At the hybrid DFT (HSE06) level, C₁₀H₁₄CuN₂O₆Se in #2 shows a theoretical least direct gap of 3.46 eV.
At the DFT (r2SCAN) level, Cu6Zn2Ga in C2/m shows a volume of 12.2 Å³ per atom.
According to DFT (r2SCAN), LaNb2Ir2 in I4/mmm has a field gradient Vzz (La) of 5.63 ×10²¹ V/m², a field gradient's asymmetry (La) of 0.00, a quadrupole coupling size (La) of 28.0 MHz, a highest NQR line (La) of 6.01 MHz, a field gradient Vzz (Nb) of 7.93 ×10²¹ V/m² and a field gradient's asymmetry (Nb) of 0.00.
At the r2SCAN+U level, KAgNpBr₆ in #163 shows an other spins edge below the valence band top of 0.08 eV and an other spins edge above the conduction band bottom of 0.83 eV.
According to DFT (r2SCAN), CuAgSn₄ in #15 has a plasma frequency of 5.15 eV, a rms Fermi velocity of 7.86 ×10⁵ m/s, a resistivity times mean free path of 15.8 ×10⁻¹⁶ Ω m², a lowest plasma frequency of 3.94 eV, a highest plasma frequency of 6.44 eV and a resistivity times mean free path along best axis of 10.6 ×10⁻¹⁶ Ω m².
At the r2SCAN+rVV10 shifted to the HSE06 gap level, SiH₃F in #14 shows a refractive index at long wavelengths of 1.48, an electronic permittivity of 2.20, a refractive index at 589 nm of 1.50, a birefringence at long wavelengths of 0.035, a birefringence at 589 nm of 0.039 and a Abbe number of 51.
At the DFT (r2SCAN) level, Eu6ReO12 in R-3 shows a net magnetic moment of 1.95 μB per atom.
According to r2SCAN+rVV10, C₇H₄FO₅PZn₂ in #14 has a mean Bader charge (Zn) of 1.44 e, a mean Bader charge (H) of 0.08 e, a mean Bader charge (C) of 0.13 e, a mean Bader charge (P) of 3.69 e, a mean Bader charge (O) of -1.40 e and a mean Bader charge (F) of -0.78 e.
According to r2SCAN+rVV10 shifted to the HSE06 gap, Rb₂LiCuCl₄ in #70 has an onset of direct absorption at 1 per μm of 4.54 eV, a theoretical onset above band gap of 0.27 eV, an onset of direct absorption at 10 per μm of 6.19 eV, a direct absorption at 589 nm of 0.00 per μm and an efficiency of an ideal solar cell 0.5 μm thick by direct absorption of 0.0 %.
At the GW (G₀W₀@r2SCAN) level, colquiriite-type LiCaGaF₆ shows a theoretical band gap of 11.76 eV.
At the DFT (r2SCAN) level, CaSeO₄ in #88 shows a r2SCAN gap without the coupling of 4.46 eV.
According to DFT (r2SCAN), Ag₅Al₂ in #15 has a reflectance (450 nm) of 60 %, a reflectance (550 nm) of 60 %, a reflectance (633 nm) of 70 % and a reflectance (650 nm) of 72 %.
At the DFT (r2SCAN) level, Na₄ZnNp₃N₈ in #166 shows an electron density of states mass of 3.9 m_e, an effective density of conduction states at 300 K of 1.9e+20 per cm³, a distance to the next conduction band of its spin of 0.04 eV, a distance to the conduction bottom of the other spin of 0.16 eV, a hole mass of 7.0 m_e and a hole density of states mass of 4.1 m_e.
At the DFT (r2SCAN) level, Mg₃Ni₂Ag in #123 shows a log moment slope with log volume of 3.10 and a hydrostatic bulk modulus of 83.8 GPa.
According to r2SCAN+rVV10, AgCuSn₂Te₄ in #42 has an elastic constant (C44) of 19.6 GPa, an elastic constant (C55) of 16.3 GPa and an elastic constant (C66) of 13.8 GPa.
According to DFT (r2SCAN), Ba₂CrPaS₆ in #14 has a bulk over shear modulus of 2.29, a longitudinal sound speed of 4.74 km/s, a transverse sound speed of 2.49 km/s, a mean sound speed of 2.78 km/s, a Debye temperature of 285 K and a minimum lattice thermal conductivity of 0.64 W/(m K).
At the r2SCAN+rVV10 level, Rb3LaU2Se6 in C2/m shows an energy above hull of 0.0 meV/atom, a cohesive energy of 4.69 eV/atom, a density of 5.71 g/cm³ and a formation energy with spin-orbit coupling of -1.756 eV/atom.
At the r2SCAN+U level, Li4Cr3Sn5O16 in Cm shows a states at the Fermi level of 0.022 per eV per atom.
At the DFT (r2SCAN) level, Ca2Au2GaAl3 in Cm shows a mean Bader charge (Ca) of 1.36 e, a mean Bader charge (Au) of -2.65 e, a mean Bader charge (Ga) of -0.32 e and a mean Bader charge (Al) of 0.97 e.
At the DFT (r2SCAN) level, La₁₃Zn₂ in #2 shows a mean Bader basin volume (La) of 35.4 Å³ and a mean Bader basin volume (Zn) of 31.2 Å³.
According to DFT (r2SCAN), Pd3AgAu2 in Cmmm has a unscreened plasma energy of free electrons of 6.07 eV, a least unscreened plasma energy over polarisations of 5.71 eV, a plasmonic quality −ε1/ε2 at 633 nm of 0.44, a sunlight absorbed by an opaque piece of 35 %, a daylight through a 10 nm film of 30 % and a width of hyperbolic range of 0.00 eV.
According to DFT (r2SCAN), MgMn₆Sn₆ in #191 has a field gradient Vzz (Mg) of -0.69 ×10²¹ V/m², a field gradient's asymmetry (Mg) of 0.24, a quadrupole coupling size (Mg) of 3.34 MHz, a highest NQR line (Mg) of 0.990 MHz, a field gradient Vzz (Mn) of -4.70 ×10²¹ V/m² and a field gradient's asymmetry (Mn) of 0.66.
At the r2SCAN+U+rVV10 level, TlMoCl6 in R-3m shows a formation energy of -0.98 eV per atom.
According to DFT (r2SCAN), Sc6P5S in C2/m has a mean interband ε2 from 800 to 2500 nm of 3.2.